MoSn$_{2}$S$_{6}$ (C2/m, no. 12), isolated sheet, 2 layers by r2SCAN+rVV10 => density of states within about 0.2 eV of the Fermi level 0.214 states/eV per atom, largest spin moment on one atom 0.000 μB
Li$_{2}$AgAl (110) surface (F$\bar{4}$3m, no. 216), 8.8 Å film by PBEsol => density of states within about 0.2 eV of the Fermi level 0.309 states/eV per atom
HfZrCN (100) surface (Pmn2$_{1}$, no. 31), 6.4 Å film by r2SCAN+D3(BJ) => density of states within about 0.2 eV of the Fermi level 0.477 states/eV per atom
Zr$_{3}$N$_{2}$ (0001) surface (R$\bar{3}$c, no. 167), 5.2 Å film by PBE => density of states within about 0.2 eV of the Fermi level 1.068 states/eV per atom